Calculated properties

Compound & Symmetry & Case & Functional & Result \\
\hline
Ta2WTi & Fm-3m & - & vdW-DF-cx & lowest Γ-point phonon frequency excluding acoustic modes (imaginary reported as negative) 125.3 cm-1 \\
Br₅ClCs₂Rh & I4mm, tetragonal & - & DFT (PBEsol) & lowest Γ-point phonon frequency excluding acoustic modes (imaginary reported as negative) 43.52 cm-1 \\
Cl₆LuRb₃ & R3̄, rhombohedral & - & r²SCAN+D3(BJ)-ATM & lowest Γ-point phonon frequency excluding acoustic modes (imaginary reported as negative) 46.13 cm-1; average ε_∞ 2.410; isotropically averaged refractive index n(λ → ∞) 1.552; linear birefringence (e-ray index minus o-ray index) 0.003 \\
CaF₆Re & R3̄, rhombohedral & +1% (112̄0) biaxial strain & DFT (PBEsol) & lowest Γ-point phonon frequency excluding acoustic modes (imaginary reported as negative) 20.63 cm-1 \\
F₇Li₃Si & Cm, monoclinic & - & DFT (PBEsol) & lowest Γ-point phonon frequency excluding acoustic modes (imaginary reported as negative) 57.87 cm-1 \\
α-GeTe & - & +2.25% shear, axes [0001] and [11̄00] & AM05 & lowest Γ-point phonon frequency excluding acoustic modes (imaginary reported as negative) 72.69 cm-1 \\
Al₂Fe₃Pb & P6̄m2, hexagonal & - & MACE-MPA-0 (machine-learned potential) & lowest Γ-point phonon frequency excluding acoustic modes (imaginary reported as negative) 101.0 cm-1 \\
Al₃AsP₂ & P3m1, trigonal & at p = 3 GPa & DFT (r2SCAN) & lowest Γ-point phonon frequency excluding acoustic modes (imaginary reported as negative) 80.99 cm-1; lattice thermal conductivity at 300 K, averaged over x, y and z 62.16 W/(m·K); in-plane (⊥ c) lattice thermal conductivity at 300 K 70.33 W/(m·K); c-axis lattice thermal conductivity at 300 K 45.82 W/(m·K); directionally averaged lattice thermal conductivity at 300 K without isotope scattering 62.16 W/(m·K) \\